DFT results

PBEsol on r²SCAN geometries gives glide on (111) with slip vector 1/2[1-10] in Si (space group Fd-3m, no. 227) (shuffle set, normal strain of +3% (positive = tensile), energies as enthalpies at that constant normal stress) (remark: not checked against measurements) a unstable stacking fault energy (relaxed only along the normal) of 1528 mJ/m².
r²SCAN-D4//ωB97X-D3(BJ) gives gaseous SiMe3 (name: trimethylsilyl radical) (remark: this method's mean absolute error is over its lab check's limit) an adiabatic electron affinity of 0.68 eV.
B2GP-PLYP-D3(BJ)//ωB97X-D3(BJ) gives the gas-phase dissociative electron attachment e⁻ + Rh(C5Me5)(C2H4) → Rh(C2H4)⁻ + C5Me5 (remark: not checked against measurements) a thermochemical threshold energy at 0 K of 3.39 eV.
DD-RSH-CAM gives Pt on Zr's site in ZrO2 (space group P42/nmc) a distance from the Pt atom to its nearest neighbour, O (charge -4) of 1.96 Å and a displacement of the Pt atom from the lattice site (charge -4) of 1.26 Å.
r²SCAN+rVV10 gives the reaction N-SiH2(NEt2)* + N → N-SiH(NEt2)* + NH (hydrogen abstraction by a radical; following N-H* + SiH2(NEt2)2 → N-SiH2(NEt2)* + HNEt2; the grafted Si is bonded to one NH of the surface) on (0001)-oriented beta-Si3N4 with surface concentrations of 6.0 NH2/nm2 and 6.0 NH/nm2 (A_cell = 1.50 nm²) a zero-point correction to the activation barrier (from the adsorbed state) of -0.11 eV, a zero-point correction to the transition-state energy (relative to the separated reactants) of -0.10 eV and a zero-point correction to the reaction energy (from the separated reactants to the separated products) of -0.05 eV.
ωB97M-V//ωB97X-D3(BJ) gives gaseous TiCl4 (name: titanium tetrachloride) a vertical ionization energy of 11.83 eV.
CCSD(T)//ωB97X-D3(BJ) gives the gas-phase DI process e⁻ + CF3CH2CHF2 → CHF2CH2⁺ + CF3 + 2e⁻ accompanied by isomerization of the fragment ion (parent molecule: 1,1,1,3,3-pentafluoropropane) a thermochemical threshold energy at 0 K of 11.90 eV.
RPBE predicts that the vacancy-silver pair (Vac_Ni–Ag_Ni) in B31 NiSi (at the energy minimum of the migration path) (remark: a rival form or path lies close; not checked against measurements) has a relaxation volume of 4.0 Å³.
r²SCAN+rVV10 gives Cl adatom on clean Cu(111) (1.14/nm² coverage) a net Bader charge on the adsorbate of -0.55 e, a work function change on adsorption of 0.06 eV and a magnitude of the adsorbate's Hirshfeld spin moment of 0.00 μB.
rev-vdW-DF2 gives an ordered monolayer of the aminosilane C8H21NSi (O-H* + R-SiMe2(NMe2) → O-SiMe2R* + HNMe2, R = butyl) on α-quartz SiO2(0001) surface with a geminal silanol density of 9.7 nm⁻² (2.44 molecules/nm², 2 per cell) a number of gauche bonds in the tails of 0 per cell, a mean number of bonds to the surface of 1 per molecule and a mean bond length from the molecule's Si to the surface's O of 1.70 Å.
PBE0-D3(BJ)/SMD//B3LYP-D4 predicts that hydrolytic cleavage of the silicon–oxygen bond of the SiO2 model compound SiF3-OSi(OH)3 facilitated by aqueous H2SO4 (associative alternative to the most favorable pathway found, 1 M etchant as a preformed complex, 3 added explicit waters) (remark: this method missed its lab check; rough, as a constrained structure stands in for a saddle; the vibrations don't confirm a saddle) has a Gibbs energy barrier at 25 °C (largest rise from the reactants or any minimum reached first) of 63.7 kJ/mol.
rev-vdW-DF2 gives RuCl2(CO)2 adsorbed on Ru(0001) a net Bader charge on the adsorbate of -1.10 e, a work function change on adsorption (one adsorbate per 1.02 nm²) of 0.30 eV and a highest harmonic wavenumber of the adsorbate of 1790 cm-1.
r²SCAN+rVV10 gives polar Pca2₁ HfO2 with cation-site fractions of 12.5% La and 12.5% Nb (stress-free, one Hf24La4Nb4O64 SQS, monodomain, 1 = long axis, 3 = polarization direction with fluorite as the nonpolar reference) (remark: not checked against measurements) a piezoelectric constant d33 of -8.4 pm/V, a piezoelectric constant d31 of -11.6 pm/V, a piezoelectric constant d32 of 1.0 pm/V, a piezoelectric constant d15 of -5.2 pm/V, a piezoelectric constant d24 of 11.0 pm/V and a piezoelectric constant d33,f of a clamped film (along c) of -10.23 pm/V.
rev-vdW-DF2 predicts that the reaction Mo(HN(CH3)2)(N(CH3)2)(NH2)* → Mo(N(CH3)2)(NH2)* + HN(CH3)2* on Mo/N-terminated β-Mo2N(001) (remark: this method missed its lab check; only an estimate, as no saddle converged) has an activation barrier from the adsorbed reactant of 0.77 eV.
optB88-vdW//rev-vdW-DF2 gives the reaction TaF5* + SiI3* → TaF4* + SiFI3* on Si-terminated TaSi2(10-12) (remark: the same calculation in rev-vdW-DF2 missed its lab check; further bonds break past the saddle) an activation barrier from the separately adsorbed reactants of 0.67 eV.
ωB97M-V//ωB97X-D3(BJ) predicts that the gas-phase dissociative ionization e⁻ + Ti(NH2)3(NMe2) → Ti(NH2)3⁺ + NMe2 + 2 e⁻ (remark: not checked against measurements) has a thermochemical threshold energy at 0 K of 9.53 eV.
scalar-relativistic r²SCAN predicts that a neutral As atom interacting with a neutral In atom in vacuum (putative electronic ground state) has a highest occupied orbital energy (1.3 Å apart) of -6.67 eV, a highest occupied orbital energy (1.4 Å apart) of -6.46 eV, a highest occupied orbital energy (1.5 Å apart) of -6.26 eV, a highest occupied orbital energy (1.6 Å apart) of -6.07 eV, a highest occupied orbital energy (1.8 Å apart) of -5.72 eV and a highest occupied orbital energy (2 Å apart) of -5.30 eV.
LC-ωPBE-D3(BJ)/SMD//B3LYP-D4 with no outer waters predicts that Pb(HO2)(H2O)4+ + HO2- = Pb(HO2)(H2O2)(OH) + 3 H2O (in aqueous solution) (ligand, in any protonation state: peroxide) (remark: the same calculation in ωB97M-V/SMD missed its lab check; the method's mean absolute error on like measurements is 8.8 log units) has a log10 of the binding constant at 25 °C of 13.1.
scalar-relativistic r²SCAN predicts that a neutral Ca atom interacting with a neutral Cd atom in vacuum (putative electronic ground state) has a highest occupied orbital energy (3.25 Å apart) of -3.56 eV.
ωB97M-V//r²SCAN+rVV10 gives the reaction GaI2* + F* → Ga vacancy + GaFI2(g) at a top Ga atom (originally bonded to 5 F) on GaF3(01-12), fivefold site (2.01 nm² slab cell) (remark: not checked against measurements; a state may be metastable) a desorption energy of the etch product of 3.59 eV.
HSE06 on r²SCAN geometries predicts that an extra Ru atom in fluorosilicate glass (SiOF) with 7% F (charge state q = 0, lowest-energy site per supercell, averaged over supercells) (remark: not checked against measurements; the glass is a bond-switching model) has a solution energy (against a free Ru atom) of -0.59 eV.
r²SCAN+rVV10 predicts that the reaction Hf-O + CH3OH → Hf-OCH3 + H-O of one molecule with one Hf-O bond in a-HfO2 (at one 2.4 Å bond picked for a low transition state, with the attacked Hf bonded to 6 O, and the leaving O to 4 Hf at angles of 88°, 122° and 132° to the bond, in the product) (remark: a learned potential made the glass; other bonds change too; the attacked bond doesn't fully break) has a distance from the attacked Hf to the leaving O of 2.67 Å, a distance from the attacked Hf to the molecule's O of 2.12 Å, a distance from the molecule's O to the transferred H of 2.31 Å and a distance from the leaving O to the transferred H of 1.00 Å.
r²SCAN+rVV10 with HSE06 band edges gives interstitial Ta in In3AlAs4 (space group P-43m) (an ordered alloy) (remark: a lower state may be missing; a charge may not be stable; a further charge may be stable) a highest stable charge of 5 e.
CCSD(T)//PBE0-D3(BJ) predicts that the gas-phase reaction Hf(OH)(OMe)3 → Hf(OH)(OMe)2 + OMe (remark: not checked against measurements) has a bond dissociation enthalpy at 298 K of 495.8 kJ/mol.
BEEF-vdW on rescaled rev-vdW-DF2 geometries predicts that substitutional Sn at the Co site 3.8 Å below the Si-terminated CoSi2(111) surface (remark: the same calculation in rev-vdW-DF2 missed its lab check on pure metals; the thin clean slab is slightly more stable with its upper planes slid; metastable, as a structure with a displaced host atom lies lower) has a substitution energy (Sn taken from solid α-Sn, Co returned to ferromagnetic solid Co) of 3.92 eV.
B3LYP-D4/C-PCM with no outer waters predicts that [Al(C6H13NO4)(OH)(H2O)4]²⁺ in aqueous solution (octahedral, singlet, ligand bound by 1 carboxyl O, protonated at alcohol O ×2 and amine N; ligand, in any protonation state: bicinate) has a highest harmonic wavenumber of 3814 cm-1.
r²SCAN with HSE06 band edges predicts that a selenium-for-oxygen substitution (Se_O) in B-O5Ta2 (8f position, CN = 2 (Ta), average neighbour distance 1.92 Å) has a zero phonon line (hole capture at charge 0) of 2.64 eV, a relaxation energy (hole capture at charge 0) of 0.98 eV, a mean phonon energy (hole capture at charge 0) of 51 meV, a lower bound on the Huang Rhys factor (hole capture at charge 0) of 19.4, a classical barrier to nonradiative capture (hole capture at charge 0) of 0.69 eV and an emission width at 300 K (hole capture at charge 0) of 0.61 eV.
optB88-vdW on rev-vdW-DF2 geometries predicts that an ordered monolayer of the thiol C4H10S (R-SH → RS* + ½ H2, R = butyl) on pristine (111) facet of Ir (5.24 molecules/nm², 1 per cell) (remark: not checked against measurements; a thicker slab probably binds a little more strongly) has a reaction energy per molecule (from the uncoated surface and the gas, negative if favourable) of -1.92 eV.
r²SCAN+rVV10 gives (Ca, Ta)-codoped w-GaN with Ca on 25% and Ta on 12.5% of cation sites (fully relaxed, single Ga30Ca12Ta6N48 SQS, single domain) (remark: not checked against measurements; functionals disagree widely) a piezoelectric constant e33 of 0.27 C/m².
r2SCAN predicts that a nitrogen self-interstitial (N_i) in AlN (charge +1, Cs symmetry, atom: the defect's N, with 1 N and 2 Al as neighbours) has an on-site force constant (stiffest axis, with all other atoms held) of 63.2 eV/Å², an on-site force constant (middle axis, with all other atoms held) of 19.9 eV/Å² and an on-site force constant (softest axis, with all other atoms held) of 3.85 eV/Å².
RPBE//r²SCAN+rVV10 predicts that the reaction Hf(CF3COO)3* + CF3COOH(g) → Hf(CF3COO)4* + H* (on O) at a top Hf atom (originally bonded to 6 O) on bare (-111) surface of monoclinic HfO2 (1.31 nm² slab cell) (remark: not checked against measurements; a state may be metastable) has a reaction energy of the ligand's uptake of 0.46 eV.
binary-encounter-Bethe (BEB) theory on Hartree-Fock orbitals with an ωB97M-V threshold predicts that gaseous Pt(CO)2 (name: dicarbonylplatinum) (remark: not checked against measurements; Hartree-Fock's electronic state may differ from DFT's) has a total electron-impact ionization cross section at 70 eV of 11.2 Å², a total electron-impact ionization cross section at 100 eV of 11.3 Å², a total electron-impact ionization cross section at 200 eV of 9.44 Å², a total electron-impact ionization cross section at 500 eV of 5.83 Å² and a total electron-impact ionization cross section at 1000 eV of 3.61 Å².